intergranular diffusion of S along the Σ9 (114)[1-10] symmetric tilt boundary in bcc Mo by DFT (r2SCAN) (remark: this method missed its lab check) -> energy of the substitutional S above the most stable state of S there 0.38 eV, energy of the pair of substitutional S and a vacancy on Mo sites above the most stable state of S there 1.89 eV, energy of the S interstitial or interstitialcy above the most stable state of S there 0.00 eV
Si (Fd-3m), Mn on Si's site at the 90° Shockley partial, Burgers vector 1/6⟨112⟩, line along ⟨110⟩, glide plane (111), core structure: glide set, with the single-period reconstruction, one defect per 15.4 Å of line by HSE06 on r²SCAN geometries (remark: not checked against measurements) -> most stable charge state (at the core, Fermi level at mid-gap) 0.00 e, most stable charge state (in the bulk, Fermi level at mid-gap) 0.00 e, transition level above the bulk valence band (0/-1, at the core) 0.65 eV, transition level above the bulk valence band (+1/0, in the bulk) 0.26 eV, transition level above the bulk valence band (0/-1, in the bulk) 0.61 eV, transition level above the bulk valence band (-1/-2, in the bulk) 1.00 eV
layer of atomic O on the ferromagnetic Co(0001) surface, 4.2 oxygen atoms per square nanometer by BEEF-vdW on rescaled rev-vdW-DF2 geometries (remark: the same calculation in rev-vdW-DF2 missed its lab check on pure metals) -> mean adsorption energy per O atom (O taken from gaseous H2O minus H2, negative if exothermic) -0.12 eV
nitrided SiO2 on Si(001), Si atom (bonded to 2 O at 1.62 to 1.66 Å and 2 Si at 2.34 Å; bonded to the added O; 1.3 Å into the Si from the interface) at a regular Si-Si bond with added O (charge 0; 1.1 Å into the Si from the interface) in a stack by PBEsol ΔSCF on HSE06 geometries (remark: atoms' shifts narrowly missed their lab check; one small model of the interface; the frozen core made Si's shifts 12% too large in test molecules) -> core-level Si 2p binding-energy shift (relative to the same atom without the defect) 0.59 eV, initial-state part of the Si 2p shift (relative to the same atom without the defect) 0.18 eV, final-state (screening) part of the Si 2p shift (relative to the same atom without the defect) 0.41 eV